When a (100)-oriented surface of CaFeO3 (Pnma) (10.5 Å film) is calculated with DFT (PBEsol), the γ_surf is 0.96 J/m2.

When a (110)-oriented surface of In3As2Sb (Cmc21) (13.0 Å film) is calculated with HISS (remark: doubtful: it includes the strain energy of another functional's geometry), the γ_surf is 0.47 J/m2.

We ran r2SCAN+D3(BJ)-ATM on a (001)-oriented surface of NbVMo3 (Cmcm) (6.6 Å film) and found that its γ_surf is 3.20 J/m2.

We ran PET-MAD-S 1.6 (machine-learned potential) on a (11-20)-oriented surface of Ba2PtAl (R3m) (8.9 Å film) and found that its γ_surf is 0.53 J/m2.

When a (11-20)-oriented surface of Au3Ag2In4 (P3m1) (9.0 Å film) is calculated with DFT (PBEsol), the γ_surf is 0.78 J/m2.

When a (010)-oriented surface of TaW3Mo4 (Immm) (8.9 Å film) is calculated with EAM (force field), the γ_surf is 2.33 J/m2.

We ran TM on the (11-20) surface of HfTe (P-6m2) (9.2 Å film) (remark: doubtful: it includes the strain energy of another functional's geometry) and found that its γ_surf is 1.34 J/m2.

When a (101)-oriented surface of ordered Ba2.5Ca0.5Mg2 (P4/mmm) (12.6 Å film) is calculated with HSE06 hybrid DFT (remark: doubtful: it includes the strain energy of another functional's geometry), the γ_surf is 0.47 J/m2.

We ran DFT (PBEsol) on the (100) surface of BaSn2Ge2 (I4/mmm) (4.9 Å film) and found that its γ_surf is 0.47 J/m2.

When a (010)-oriented surface of CdSiN2 (Pna21) (13.3 Å film) is calculated with DFT (PBEsol), the γ_surf is 1.88 J/m2.

When a (110)-oriented surface of La3InGe (Fmmm) (8.7 Å film) is calculated with HSE06 hybrid DFT (remark: doubtful: it includes the strain energy of another functional's geometry), the γ_surf is 1.05 J/m2.

We ran DFT (PBEsol) on a (100)-oriented surface of Ag3AsSe4 (Pmn21) (11.9 Å film) and found that its γ_surf is 0.26 J/m2.